When the gas-phase dissociation IrCp(PF3)⁻ → IrCp + PF3⁻ is calculated with ωB97M-V//ωB97X-D3(BJ) (remark: not checked against measurements), the D(0 K) is 4.87 eV.
We ran ωB97M-V//ωB97X-D3(BJ) on the gas-phase dissociation Ta(NEt)Br3⁻ → Ta(NEt)Br2⁻ + Br (remark: not checked against measurements; a ground state's spin is unsure; spin-contaminated) and found that its D(0 K) is 4.07 eV.
We ran ωB97M-V//ωB97X-D3(BJ) on the gas-phase dissociation GeMe2(CF3)⁺ → GeMe(CF3)⁺ + CH3 (remark: not checked against measurements) and found that its D(0 K) is 3.66 eV.
When MoH(CO)<sub>4</sub>⁺ → CO⁺ + MoH(CO)<sub>3</sub> (gas phase) is calculated with ωB97M-V//ωB97X-D3(BJ) (remark: not checked against measurements), the D(0 K) is 8.50 eV.
We ran ωB97M-V//ωB97X-D3(BJ) on the gas-phase dissociation SiCl2(NHMe2)⁻ (in loosely held pieces) → SiCl(NHMe2) + Cl⁻ (remark: not checked against measurements) and found that its D(0 K) is 1.23 eV.
We ran ωB97M-V//ωB97X-D3(BJ) on the gas-phase dissociation Al(NCO)3⁻ → Al(NCO)2⁻ + NCO (remark: not checked against measurements) and found that its D(0 K) is 4.24 eV.
When the gas-phase dissociation CoCl2(NHMe2)⁻ (in loosely held pieces) → CoCl(NHMe2) + Cl⁻ is calculated with ωB97M-V//ωB97X-D3(BJ) (remark: not checked against measurements), the D(0 K) is 1.70 eV.
We ran ωB97M-V//ωB97X-D3(BJ) on the gas-phase dissociation ZnCl2(NHMe2)⁺ (in loosely held pieces) → ZnCl(NHMe2) + Cl⁺ (remark: not checked against measurements) and found that its D(0 K) is 8.79 eV.
When the fragmentation pathway [FeF<sub>2</sub>(CO)<sub>4</sub>]⁺ → FeF(CO)<sub>4</sub> + [F]⁺ (gas phase) is calculated with ωB97M-V//ωB97X-D3(BJ) (remark: not checked against measurements; the double hybrid and the other functionals disagree; a ground state's spin is unsure), the D(0 K) is 12.59 eV.
We ran ωB97M-V//ωB97X-D3(BJ) on the gas-phase dissociation ZrMe(OMe)⁻ → ZrMe + OCH3⁻ (remark: not checked against measurements; a ground state's spin is unsure) and found that its D(0 K) is 4.11 eV.
We ran ωB97M-V//ωB97X-D3(BJ) on the fragmentation pathway [SbOBr<sub>3</sub>]⁺ → SbOBr<sub>2</sub> + [Br]⁺ (gas phase) (remark: not checked against measurements) and found that its D(0 K) is 4.02 eV.
When the CoH(CO)⁺ + CO dissociation channel of isolated CoH(CO)<sub>2</sub>⁺ is calculated with ωB97M-V//ωB97X-D3(BJ) (remark: not checked against measurements; a ground state's spin is unsure), the D(0 K) is 1.48 eV.
We ran ωB97M-V//ωB97X-D3(BJ) on the gas-phase dissociation AlCl3(thf)⁺ → AlCl2(thf) + Cl⁺ (thf: tetrahydrofuran) (remark: not checked against measurements) and found that its D(0 K) is 8.55 eV.
We ran ωB97M-V//ωB97X-D3(BJ) on the gas-phase dissociation Ni(dmamp)⁻ → Ni⁻ + dmamp (dmamp: 1-dimethylamino-2-methyl-2-propoxo) (remark: not checked against measurements; the double hybrid and the other functionals disagree; a ground state's spin is unsure) and found that its D(0 K) is 2.94 eV.
We ran ωB97M-V//ωB97X-D3(BJ) on the gas-phase dissociation InH(NMe2)⁺ → In(NMe2) + H⁺ (remark: not checked against measurements) and found that its D(0 K) is 8.10 eV.
When the gas-phase dissociation CrO2H2⁺ (rearranged) → Cr(O)H2⁺ (rearranged) + O is calculated with ωB97M-V//ωB97X-D3(BJ) (remark: not checked against measurements; unsure, as CCSD(T) disagrees; the double hybrid and the other functionals disagree), the D(0 K) is 4.68 eV.
We ran ωB97M-V//ωB97X-D3(BJ) on bond cleavage in isolated RuCl2(CO)⁻ giving RuCl2⁻ + CO (remark: not checked against measurements) and found that its D(0 K) is 1.54 eV.
When the gas-phase dissociation Hf(tBu)Cl3⁺ → HfCl3⁺ + tBu is calculated with ωB97M-V//ωB97X-D3(BJ) (remark: not checked against measurements), the D(0 K) is 2.56 eV.
When anion dissociation (SiFClBr<sub>2</sub>⁻ → SiClBr<sub>2</sub>⁻ + F, gas phase) is calculated with ωB97M-V//ωB97X-D3(BJ) (remark: not checked against measurements), the D(0 K) is 4.32 eV.
When the gas-phase dissociation SnMe3(CH2tBu)⁺ → SnMe3 + CH2tBu⁺ (rearranged) is calculated with ωB97M-V//ωB97X-D3(BJ) (remark: not checked against measurements), the D(0 K) is 1.17 eV.
When the fragmentation pathway [WF<sub>3</sub>Cl<sub>3</sub>]⁺ → WF<sub>2</sub>Cl<sub>3</sub> + [F]⁺ (gas phase) is calculated with ωB97M-V//ωB97X-D3(BJ) (remark: not checked against measurements), the D(0 K) is 10.58 eV.
When the splitting of the free XeF⁺ molecular ion into a singly charged xenon cation and a neutral fluorine atom is calculated with ωB97M-V//ωB97X-D3(BJ) (remark: not checked against measurements), the D(0 K) is 1.70 eV.
When the MoBr(CO)4⁺ + Br dissociation pathway of isolated MoBr2(CO)4⁺ is calculated with ωB97M-V//ωB97X-D3(BJ) (remark: not checked against measurements; a ground state's spin is unsure), the D(0 K) is 2.58 eV.
We ran ωB97M-V//ωB97X-D3(BJ) on the gas-phase dissociation IrF3Cl⁻ → IrF3⁻ + Cl (remark: not checked against measurements; a ground state's spin is unsure) and found that its D(0 K) is 4.31 eV.
We ran ωB97M-V//ωB97X-D3(BJ) on the gas-phase dissociation SnCl2(NCMe)⁺ → SnCl2 + MeCN⁺ (NCMe: acetonitrile) (remark: not checked against measurements) and found that its D(0 K) is 3.99 eV.
We ran ωB97M-V//ωB97X-D3(BJ) on the gas-phase dissociation WOCl4(NCMe)⁻ (in loosely held pieces) → WCl4(NCMe) + O⁻ (NCMe: acetonitrile) (remark: not checked against measurements) and found that its D(0 K) is 7.64 eV.
We ran ωB97M-V//ωB97X-D3(BJ) on the gas-phase dissociation SiH2(NMe2)2⁺ → SiH(NMe2)2 + H⁺ (remark: not checked against measurements) and found that its D(0 K) is 9.72 eV.
We ran ωB97M-V//ωB97X-D3(BJ) on the gas-phase dissociation GaMe2(CH2tBu)⁺ → GaMe2⁺ + CH2tBu (remark: not checked against measurements) and found that its D(0 K) is 0.99 eV.
When anion fragmentation (SiH<sub>3</sub>(SH)⁻ → SiH<sub>3</sub> + SH⁻, gas phase) is calculated with ωB97M-V//ωB97X-D3(BJ) (remark: not checked against measurements; the ion is at best metastable), the D(0 K) is 0.95 eV.
When the reaction SiH<sub>2</sub>(CF<sub>3</sub>)⁺(g, rearranged) → SiH(CF<sub>3</sub>)⁺(g) + H(g) is calculated with ωB97M-V//ωB97X-D3(BJ) (remark: not checked against measurements), the D(0 K) is 5.64 eV.
When the gas-phase dissociation TaCl4(StBu)⁺ → TaCl4⁺ + StBu is calculated with ωB97M-V//ωB97X-D3(BJ) (remark: not checked against measurements), the D(0 K) is 1.34 eV.
When the gas-phase dissociation GeH2I⁺ → GeH2⁺ (as loosely held pieces) + I is calculated with ωB97M-V//ωB97X-D3(BJ) (remark: not checked against measurements), the D(0 K) is 2.75 eV.